Calculated properties

Q: What does HSE06 give for interstitial O next to interstitial O in monoclinic HfO2 [P21/c] (charge -1, spin 1/2, about C1 symmetry, nucleus: Hf with 8 O at 2.05 to 2.33 Å, 2.16 Å from the atom with the most spin) (remark: this charge is never the stable one)?
A: The net spin within the atom's Voronoi cell is -0.013 electrons, the spin-up minus spin-down s occupation in the atom's PAW sphere is -0.001 electrons, the p contribution to the site's PAW-sphere spin magnetisation is -0.001 electrons and the d contribution to the site's PAW-sphere spin magnetisation is -0.012 electrons.

Q: What does HSE06 give for the Fᵢ–Au_Si center in Si (charge -1, spin 1/2, about Cs symmetry, nucleus: Au with 3 Si at 2.34 to 2.43 Å and 1 F at 2.47 Å, part of the defect, 2.43 Å from the atom with the most spin) (remark: sensitive to the k-mesh)?
A: The net spin within the atom's Voronoi cell is 0.168 electrons, the spin-up minus spin-down s occupation in the atom's PAW sphere is -0.004 electrons, the p contribution to the site's PAW-sphere spin magnetisation is 0.079 electrons and the d contribution to the site's PAW-sphere spin magnetisation is 0.035 electrons.

Task: estimate the DD-PBE0 on HSE06 geometries result for a Tiᵢ center in 4H-SiC (4H polytype, charge 0, spin 1, about Cs symmetry, nucleus: Si with 4 C at 1.80 to 1.98 Å and 1 Ti at 2.20 Å, 2.2 Å from the atom with the most spin) (remark: the ground state is unsure).
Answer: net spin within the atom's Voronoi cell 0.031 electrons

Q: What does HSE06 give for Si on N's site next to interstitial H in β-Si3N4 [P63/m] (charge -1, spin 1/2, on the N site with 3 Si at a mean 1.74 Å, about C1 symmetry, nucleus: Si with 3 N at 1.77 to 1.78 Å and 1 Si at 2.22 Å, 2.22 Å from the atom with the most spin) (remark: this charge is never the stable one)?
A: The net spin within the atom's Voronoi cell is 0.205 electrons, the spin-up minus spin-down s occupation in the atom's PAW sphere is 0.041 electrons, the p contribution to the site's PAW-sphere spin magnetisation is 0.046 electrons and the d contribution to the site's PAW-sphere spin magnetisation is 0.009 electrons.